Simulation summary

Task: estimate the DFT (r2SCAN) result for ZrMoZn4 [#216].
Answer: Bader partial charge averaged over Zr sites 1.41 e, Bader partial charge averaged over Mo sites -0.12 e and Bader partial charge averaged over Zn sites -0.32 e

Task: estimate the DFT (r2SCAN) result for Ca3Co2Ge4 [#12].
Answer: occupation n_3d per Co atom 7.9, centre of gravity of the occupied Co 3d states with respect to the Fermi energy -2.07 eV, occupation n_4s per Ge atom 1.6, centre of gravity of the occupied Ge 4s states with respect to the Fermi energy -8.67 eV, occupation n_4p per Ge atom 3.4 and centre of gravity of the occupied Ge 4p states with respect to the Fermi energy -2.71 eV

Q: What does hybrid DFT (HSE06) give for Rb2Ag2PaTe4 [#12]?
A: The calculated band gap Eg is 1.31 eV.

Task: estimate the r2SCAN+rVV10 result for Y6SbTe3Se2 [C2/m].
Answer: centre of gravity of the occupied Te 5s states with respect to the Fermi energy -12.72 eV, occupation n_5p per Te atom 4.6, centre of gravity of the occupied Te 5p states with respect to the Fermi energy -4.34 eV, occupation n_4p per Se atom 4.5 and centre of gravity of the occupied Se 4p states with respect to the Fermi energy -5.33 eV

Task: estimate the DFT (r2SCAN) result for L12 LaTl3.
Answer: N(EF) including spin-orbit coupling 0.67 per eV per atom

Task: estimate the r2SCAN+rVV10 result for NiRhTe4 [#12].
Answer: nickel 3d density of states at the Fermi energy per eV per nickel atom 0.29, rhodium 4d density of states at the Fermi energy per eV per rhodium atom 0.23, tellurium 5s density of states at the Fermi energy per eV per tellurium atom 0.015 and tellurium 5p density of states at the Fermi energy per eV per tellurium atom 0.38

Q: What does DFT (r2SCAN) give for MgCu4Zn8 [I4/mmm]?
A: The modulus of rigidity (G) is 50.3 GPa, the E-modulus is 131 GPa, the Poisson coefficient is 0.30, the crystallographic density Dx is 7.40 g/cm³, the bulk modulus is 108 GPa and the Ranganathan–Ostoja-Starzewski anisotropy index is 0.86.

Task: estimate the r2SCAN+U result for KCr(C2O4)2·2H2O [C2/m].
Answer: mh* along b 4.2 m_0, hole effective mass along [10−1] 7.0 m_0 and hole mass along an axis tilted 24° from [101] 27 m_0

Q: What does DFT (r2SCAN) give for NaCrSeS [R3m]?
A: The Nv at 300 K is 2.3e+20 per cm³, the VB1–VB2 splitting in the spin channel of the VBM is 0.00 eV and the absolute energy difference between the majority- and minority-spin VBMs is 0.04 eV.

Task: estimate the DFT (r2SCAN) result for Li3Cd2RuO6 [#12].
Answer: mh* along b 2.3 m_0, hole mass 13° off the a-axis 5.3 m_0 and hole effective mass at 13° from the normal to the ab plane 16 m_0

Q: What does DFT (r2SCAN) give for AgTeO4 [#29]?
A: The net magnetic moment μ is 0.00 μB/atom.

Q: What does DFT (r2SCAN) give for ZnGa6Sn [P-1]?
A: The occupation n_3d per Zn atom is 9.9, the centre of gravity of the occupied Zn 3d states with respect to the Fermi energy is -7.83 eV, the occupation n_4s per Ga atom is 1.2, the centre of gravity of the occupied Ga 4s states with respect to the Fermi energy is -5.77 eV, the occupation n_4p per Ga atom is 2.0 and the centre of gravity of the occupied Ga 4p states with respect to the Fermi energy is -3.96 eV.